Ga2 In3 N5 in Imm2, #44, substitutional Sb impurity at the N site (site 3 of 3), on 1 of 15 sublattice sites by r2SCAN → a-axis length 3.434 Å, b lattice parameter 17.42 Å, c-axis length 4.893 Å, avg. dopant–NN distance (4 neighbors) 2.574 Å, per-atom volume change ΔV/V0 6.216 %
Al1 As1 In3 Sb3 in P3m1, #156, substitutional P impurity at the As site, on 1 of 4 sublattice sites by r2SCAN → a-axis length 4.461 Å, c-axis length 14.77 Å, avg. dopant–NN distance (4 neighbors) 2.593 Å, per-atom volume change ΔV/V0 -0.583 %
Al2 Ge1 La8 in C2/m, #12 by r2SCAN → a-axis length 19.18 Å, b lattice parameter 5.369 Å, c-axis length 6.996 Å, ρ_calc 5.979 g/cm^3, mean nearest-neighbor separation 3.185 Å, β (conventional cell) 107.3 deg
SrIn5 in F-43m, Ag substituting for In (6-fold site), 1 in 20 by r2SCAN → a-axis length 8.788 Å, avg. dopant–NN distance (6 neighbors) 2.955 Å, per-atom volume change ΔV/V0 -1.163 %
Cu8 Ge1 in I4/mmm, #139, substitutional Co impurity at the Cu site (next to 10 Cu and 2 Ge), on 1 of 24 sublattice sites by PBEsol → a-axis length 7.601 Å, c-axis length 3.627 Å, avg. dopant–NN distance (12 neighbors) 2.536 Å, per-atom volume change ΔV/V0 -0.535 %
Al1 Cu1 S1 Se1 in P4̄, #81 by r2SCAN → a-axis length 5.442 Å, c-axis length 10.75 Å, ρ_calc 4.205 g/cm^3, mean nearest-neighbor separation 2.324 Å, Se–neighbour distance averaged over the 4 closest atoms 2.401 Å
A15 Mo₃Al in Pm3̄n, #223, substitutional Fe impurity at the Mo site, x_Fe = 16.7% by r2SCAN → a-axis length 4.878 Å, avg. dopant–NN distance (14 neighbors) 2.832 Å, per-atom volume change ΔV/V0 -4.033 %
Si2 Ta1 in P3₂12, #153, substitutional Co impurity at the Ta site, on 1 of 9 sublattice sites by r2SCAN → a-axis length 4.725 Å, c-axis length 6.561 Å, avg. dopant–NN distance (10 neighbors) 2.644 Å, per-atom volume change ΔV/V0 -1.885 %